{"formula": "tetragonal RuIrCo", "sg": "No. 107", "case": "neutral Co on the Ru site (Co_Ru), periodic cell with 27 atoms", "xc": "r2SCAN meta-GGA", "density of states N(E) averaged over approximately E_F ± 0.4 eV [states/eV per atom]": 1.077, "spin polarisation in the vicinity of the Fermi level [%]": -14.84, "highest spin moment of any atom [Bohr magnetons]": 2.030}
{"formula": "AgBrCl", "case": "neutral Ag vacancy (V_Ag) in a sheet, periodic cell with 36 atoms", "xc": "HSEsol", "remark": "doubtful: the run may have ended in a false, metastable or unconverged electronic or spin state", "density of states N(E) averaged over approximately E_F ± 0.4 eV [states/eV per atom]": 0.568}
{"formula": "A15 Ta3Au", "sg": "Pm-3n", "case": "V substituting for Au, 25% V", "xc": "SCAN", "density of states N(E) averaged over approximately E_F ± 0.4 eV [states/eV per atom]": 0.742}
{"formula": "hexagonal Hf6PtIn2", "sg": "No. 189", "case": "neutral Hf vacancy (V_Hf) (13-fold site), periodic cell with 27 atoms", "xc": "r2SCAN+SOC", "density of states N(E) averaged over approximately E_F ± 0.4 eV [states/eV per atom]": 0.770}
{"formula": "full-Heusler MnCo2Al", "xc": "PBEsol+SOC", "density of states N(E) averaged over approximately E_F ± 0.4 eV [states/eV per atom]": 0.753, "highest spin moment of any atom [Bohr magnetons]": 2.636, "maximum absolute local orbital moment [Bohr magnetons]": 0.016}
{"formula": "fcc copper", "case": "Co on a lattice site (Co_Cu), doped with 3.7% cobalt", "xc": "DFT (PBEsol)", "density of states N(E) averaged over approximately E_F ± 0.4 eV [states/eV per atom]": 0.434, "spin polarisation in the vicinity of the Fermi level [%]": -22.88, "total spin moment per cell [Bohr magnetons]": 1.019, "highest spin moment of any atom [Bohr magnetons]": 0.856}
{"formula": "monoclinic PdAu2Sn4", "sg": "No. 12", "xc": "SG4", "density of states N(E) averaged over approximately E_F ± 0.4 eV [states/eV per atom]": 0.413}
{"formula": "tetragonal HfNi2Si2", "sg": "No. 139", "case": "Mg-for-Hf substitution (Mg_Hf), sublattice concentration 1/5", "xc": "r2SCAN+rVV10+SOC", "density of states N(E) averaged over approximately E_F ± 0.4 eV [states/eV per atom]": 0.521}
{"formula": "rhombohedral SnGe11", "sg": "No. 146", "xc": "r2SCAN+D3(BJ)", "density of states N(E) averaged over approximately E_F ± 0.4 eV [states/eV per atom]": 0.035}
{"formula": "tetragonal LaCu6Si2", "sg": "No. 123", "case": "neutral Si vacancy (V_Si), periodic cell with 36 atoms", "xc": "r2SCAN meta-GGA", "density of states N(E) averaged over approximately E_F ± 0.4 eV [states/eV per atom]": 0.359}
{"formula": "Mg2Th", "sg": "Fd-3m", "xc": "r2SCAN meta-GGA", "density of states N(E) averaged over approximately E_F ± 0.4 eV [states/eV per atom]": 0.915}
{"formula": "tetragonal ScHf2Zr4Ti", "sg": "No. 123", "xc": "r2SCAN+SOC", "density of states N(E) averaged over approximately E_F ± 0.4 eV [states/eV per atom]": 1.400}